DFT results

formula & theory & remark & reaction barrier referenced to the separately adsorbed reactants [eV] \\
\hline
*CH2 + *O → *CH + *OH on Ru(10-15) & optB88-vdW//rev-vdW-DF2 & the same calculation in rev-vdW-DF2 missed its lab check & 1.33 \\